Si(100)-(2×1) with one OH and one H on each dimer (OH all on the same side of the row) and adsorbed BF₃, coverage 0.85 per nm², intact; r²SCAN+rVV10; vacuum level shift on adsorption 0.65 eV